Calculated properties

amorphous mixed oxide of indium, gallium and zinc in the atomic proportions 4:1:1, O atom (bonded to 3 In; 2.76 Å from the defect) at an O vacancy holding two H (charge +2; as one H on metal and a hydroxyl; the missing O was bonded to 4 In; nearest metals In at 2.1 Å, In at 2.2 Å, In at 2.3 Å, In at 2.7 Å and In at 3.6 Å) / r2SCAN (remark: not checked against measurements; a learned potential made the glass; includes a lasting rearrangement of the glass; without the cell's charged background, about 0.2 eV higher per unit of positive charge; with the core hole its sign may differ) / O 1s binding energy shift in the initial-state approximation, relative to the O mean in the pristine film: -0.35 eV / initial-state chemical shift of the O 1s XPS binding energy from the same atom's defect-free value: 0.06 eV
a-InGaO (In:Ga = 3:1), O atom (bonded to 4 In; 3.74 Å from the defect) at an O vacancy holding two H (charge 0; as two H on metals; the missing O was bonded to 3 In; nearest metals In at 1.9 Å, In at 2.1 Å, In at 2.1 Å, In at 3.7 Å and In at 3.7 Å) / r2SCAN (remark: not checked against measurements; a learned potential made the glass; with the core hole its sign may differ) / O 1s binding energy shift in the initial-state approximation, relative to the O mean in the pristine film: 0.02 eV / initial-state chemical shift of the O 1s XPS binding energy from the same atom's defect-free value: -0.09 eV
a-InGaO (In:Ga = 1:5), O atom (bonded to 1 In and 2 Ga; 3.76 Å from the defect) at an O vacancy holding two H (charge +2; as one H on metal and a hydroxyl; the missing O was bonded to 3 Ga; nearest metals Ga at 2.0 Å, Ga at 2.2 Å, Ga at 2.6 Å, Ga at 3.2 Å and Ga at 3.4 Å) / r2SCAN (remark: not checked against measurements; a learned potential made the glass; without the cell's charged background, about 0.2 eV higher per unit of positive charge; with the core hole its sign may differ) / O 1s binding energy shift in the initial-state approximation, relative to the O mean in the pristine film: -0.31 eV / initial-state chemical shift of the O 1s XPS binding energy from the same atom's defect-free value: -0.07 eV
amorphous InGaZnO<sub>4</sub> generated with a cooling rate of 3 K/ps, O atom (bonded to 1 Ga and 2 Zn; to 1 Ga and 3 Zn without the defect; 2.63 Å from the defect) at an O vacancy holding one H (charge -1; as H on metal; the missing O was bonded to 2 Ga and 2 Zn; nearest metals Zn at 1.3 Å, Zn at 1.6 Å, Ga at 2.3 Å, In at 2.8 Å and Ga at 3.2 Å) / r2SCAN (remark: not checked against measurements; a learned potential made the glass; it may ionize in a larger cell; metals trap two of the electrons, and in HSE06 such forms are almost never as stable as charge +1; without the cell's charged background, about 0.2 eV higher per unit of positive charge; with the core hole its sign may differ) / O 1s binding energy shift in the initial-state approximation, relative to the O mean in the pristine film: -0.13 eV / initial-state chemical shift of the O 1s XPS binding energy from the same atom's defect-free value: -0.48 eV
a-In<sub>2</sub>O<sub>3</sub>, O atom (bonded to 3 In; 2.58 Å from the defect) at interstitial H (charge -1; as H on metal; nearest metals In at 2.0 Å, In at 2.0 Å, In at 2.6 Å, In at 2.8 Å and In at 3.4 Å) / r2SCAN (remark: not checked against measurements; a learned potential made the glass; usually not the lowest form at this charge; without the cell's charged background, about 0.2 eV higher per unit of positive charge; with the core hole its sign may differ) / O 1s binding energy shift in the initial-state approximation, relative to the O mean in the pristine film: 0.14 eV / initial-state chemical shift of the O 1s XPS binding energy from the same atom's defect-free value: -0.09 eV
amorphous mixed oxide of indium, gallium and zinc in the atomic proportions 2:2:1, O atom (bonded to 3 Ga; 3.27 Å from the defect) at interstitial H (charge +1; as a hydroxyl; nearest metals Ga at 2.4 Å, Zn at 2.6 Å, In at 2.7 Å, Ga at 2.8 Å and In at 2.9 Å) / r2SCAN (remark: not checked against measurements; a learned potential made the glass; without the cell's charged background, about 0.2 eV higher per unit of positive charge; with the core hole its sign may differ) / O 1s binding energy shift in the initial-state approximation, relative to the O mean in the pristine film: 0.17 eV / initial-state chemical shift of the O 1s XPS binding energy from the same atom's defect-free value: 0.05 eV
amorphous mixed oxide of indium, gallium and zinc in the atomic proportions 4:2:3, O atom (bonded to 4 In; 3.95 Å from the defect) at an O vacancy holding one H (charge +1; as H on metal; the missing O was bonded to 1 In, 1 Ga and 2 Zn; nearest metals Ga at 1.7 Å, Zn at 2.1 Å, In at 2.5 Å, Zn at 2.8 Å and Zn at 3.5 Å) / r2SCAN (remark: not checked against measurements; a learned potential made the glass; without the cell's charged background, about 0.2 eV higher per unit of positive charge; with the core hole its sign may differ) / O 1s binding energy shift in the initial-state approximation, relative to the O mean in the pristine film: -0.48 eV / initial-state chemical shift of the O 1s XPS binding energy from the same atom's defect-free value: -0.01 eV
amorphous mixed oxide of indium, gallium and zinc in the atomic proportions 10:1:1, O atom (bonded to 4 In; 2.99 Å from the defect) at an O vacancy (charge +2; the missing O was bonded to 3 In and 1 Zn; nearest metals In at 2.5 Å, In at 2.5 Å, In at 2.6 Å, Zn at 2.7 Å and In at 3.3 Å) / r2SCAN (remark: not checked against measurements; a learned potential made the glass; without the cell's charged background, about 0.2 eV higher per unit of positive charge; with the core hole its sign may differ) / O 1s binding energy shift in the initial-state approximation, relative to the O mean in the pristine film: 0.12 eV / initial-state chemical shift of the O 1s XPS binding energy from the same atom's defect-free value: -0.10 eV
amorphous mixed oxide of indium, gallium and zinc in the atomic proportions 1:1:4, O atom (bonded to 1 Ga and 2 Zn; 3.63 Å from the defect) at an O vacancy (charge +2; the missing O was bonded to 1 In and 3 Zn; nearest metals In at 2.0 Å, Zn at 2.4 Å, Zn at 2.4 Å, Zn at 2.5 Å and Zn at 3.1 Å) / r2SCAN (remark: not checked against measurements; a learned potential made the glass; without the cell's charged background, about 0.2 eV higher per unit of positive charge; with the core hole its sign may differ) / O 1s binding energy shift in the initial-state approximation, relative to the O mean in the pristine film: 0.01 eV / initial-state chemical shift of the O 1s XPS binding energy from the same atom's defect-free value: 0.27 eV
amorphous In-Ga-Zn oxide (In:Ga:Zn = 2:1:1), O atom (bonded to 3 In and 1 Ga; 2.95 Å from the defect) at interstitial H (charge +1; as a hydroxyl; nearest metals In at 2.6 Å, Ga at 2.6 Å, In at 2.7 Å, Ga at 2.8 Å and In at 2.8 Å) / r2SCAN (remark: not checked against measurements; a learned potential made the glass; without the cell's charged background, about 0.2 eV higher per unit of positive charge; with the core hole its sign may differ) / O 1s binding energy shift in the initial-state approximation, relative to the O mean in the pristine film: 0.68 eV / initial-state chemical shift of the O 1s XPS binding energy from the same atom's defect-free value: 0.30 eV
amorphous mixed oxide of indium, gallium and zinc in the atomic proportions 3:1:1, O atom (bonded to 3 In and 1 Ga; 2.58 Å from the defect) at an O vacancy (charge +2; the missing O was bonded to 4 In; nearest metals In at 2.4 Å, Ga at 2.4 Å, In at 2.6 Å, In at 2.7 Å and In at 2.7 Å) / r2SCAN (remark: not checked against measurements; a learned potential made the glass; the structure isn't a minimum in HSE06; without the cell's charged background, about 0.2 eV higher per unit of positive charge; with the core hole its sign may differ) / O 1s binding energy shift in the initial-state approximation, relative to the O mean in the pristine film: 0.82 eV / initial-state chemical shift of the O 1s XPS binding energy from the same atom's defect-free value: 0.39 eV
amorphous mixed oxide of indium, gallium and zinc in the atomic proportions 3:1:2, O atom (bonded to 4 In; 2.85 Å from the defect) at an O vacancy holding one H (charge +1; as H on metal; the missing O was bonded to 2 In, 1 Ga and 1 Zn; nearest metals Zn at 2.0 Å, In at 2.1 Å, Ga at 2.3 Å, In at 2.5 Å and Zn at 3.2 Å) / r2SCAN (remark: not checked against measurements; a learned potential made the glass; without the cell's charged background, about 0.2 eV higher per unit of positive charge; with the core hole its sign may differ) / O 1s binding energy shift in the initial-state approximation, relative to the O mean in the pristine film: 0.10 eV / initial-state chemical shift of the O 1s XPS binding energy from the same atom's defect-free value: 0.13 eV